Simulation summary

gas-phase ligand exchange between TaI<sub>5</sub> and GeH<sub>4</sub> to form TaHI<sub>4</sub> and GeH<sub>3</sub>I was studied in ωB97X-D3(BJ), where its activation entropy at 298 K and 1 bar (from separated reactants, singlet path) equals -144.6 J/(mol K) and its zero-point contribution to the activation enthalpy (from separated reactants, singlet path) equals 4.9 kJ/mol.